DFT results

TASK on r2SCAN geometries gives InGaZnO4 (R3m) with Tl on 6.25% of the Ga sites (7.7×10²⁰ cm⁻³) (crystal with Ga and Zn in separate layers, periodic array of neutral dopants, at the undoped r2SCAN lattice, no spin-orbit coupling) (remark: not checked against measurements) a number of free carriers each dopant contributes to the host bands of 0.00.
r²SCAN predicts that crystalline germanium (Fd-3m) with 3.4×10²⁰ cm⁻³ of lead impurities occupying 0.781% of the lattice sites (periodic array of neutral dopants, at the undoped r2SCAN lattice, no spin-orbit coupling, conduction band edge taken at L) (remark: not checked against measurements) has a number of free carriers each dopant contributes to the host bands of 0.00.
LAK on r2SCAN geometries gives AlSb (F-43m) with O replacing 3.12% of the Sb atoms (5.4×10²⁰ cm⁻³) (periodic array of neutral dopants, at the undoped r2SCAN+rVV10 lattice, site symmetry 3m, no spin-orbit coupling) (remark: not checked against measurements; one dopant per cell can't show mixed charge states) a number of free carriers each dopant contributes to the host bands of 0.00.
TASK on r2SCAN geometries gives R3m InGaZnO4 with 11.1% of the In atoms replaced by P (1.4×10²¹ cm⁻³) (crystal with Ga and Zn in separate layers, periodic array of neutral dopants, at the undoped r2SCAN lattice, site symmetry m, no spin-orbit coupling) (remark: not checked against measurements; another form is close in energy, and other methods may prefer it; one dopant per cell can't show mixed charge states) a number of free carriers each dopant contributes to the host bands of 0.00.
TASK on r2SCAN geometries gives InAs (F-43m) with B replacing 1.56% of the In atoms (2.8×10²⁰ cm⁻³) (periodic array of neutral dopants, at the undoped r2SCAN+rVV10 lattice, no spin-orbit coupling) (remark: not checked against measurements) a number of free carriers each dopant contributes to the host bands of 0.00.
TASK on r2SCAN geometries predicts that 4H-SiC (P63mc) with Mg on 1.56% of the Si sites (7.6×10²⁰ cm⁻³) (periodic array of neutral dopants, site beside 4 C (quasi-cubic), at the undoped r2SCAN lattice, site symmetry 3m, no spin-orbit coupling) (remark: not checked against measurements; another form is close in energy, and other methods may prefer it; one dopant per cell can't show mixed charge states) has a number of free carriers each dopant contributes to the host bands of 0.00.
HSE06 on r2SCAN geometries predicts that hexagonal SiC (4H, P6₃mc) containing 7.6×10²⁰ Pb atoms/cm³ in place of 1.56% of the C atoms (periodic array of neutral dopants, site beside 4 Si (hexagonal), at the undoped r2SCAN lattice, site symmetry 3m, no spin-orbit coupling) (remark: not checked against measurements; another form is close in energy, and other methods may prefer it) has a number of free carriers each dopant contributes to the host bands of 0.00.
HSE06 on r2SCAN geometries gives MgZnO2 (Pmc2₁) with 12.5% W substitution for Mg (2.6×10²¹ cm⁻³) (ordered alloy, periodic array of neutral dopants, at the undoped r2SCAN lattice, no spin-orbit coupling) (remark: not checked against measurements; the host is distorted throughout the cell; one dopant per cell can't show mixed charge states) a number of free carriers each dopant contributes to the host bands of 0.00.
LAK on r2SCAN geometries predicts that MgZnO2 (Pmc2₁) with 12.5% Ge substitution for Mg (2.6×10²¹ cm⁻³) (ordered alloy, periodic array of neutral dopants, at the undoped r2SCAN lattice, no spin-orbit coupling) (remark: not checked against measurements; the host is distorted throughout the cell; one dopant per cell can't show mixed charge states) has a number of free carriers each dopant contributes to the host bands of 0.00.
TASK on r2SCAN+rVV10 geometries gives 2H-MoSe2 (P63/mmc) with a substitutional Ru_Mo density of 6.7×10²⁰ cm⁻³ (4.17% of the Mo sublattice) (bulk layered crystal, periodic array of neutral dopants, at the undoped r2SCAN+rVV10 lattice, site symmetry mm2, no spin-orbit coupling) (remark: not checked against measurements; another form is close in energy, and other methods may prefer it; one dopant per cell can't show mixed charge states) a number of free carriers each dopant contributes to the host bands of 0.00.
TASK on r2SCAN geometries gives AlN (hexagonal, P63mc) with 2.78% Bi occupancy on the N site (1.3×10²¹ cm⁻³) (periodic array of neutral dopants, at the undoped r2SCAN lattice, no spin-orbit coupling) (remark: not checked against measurements) a number of free carriers each dopant contributes to the host bands of 0.00.